## zinc-blende SiGe [F-43m]
HSEsol results
calculated smallest direct gap: 2.455 eV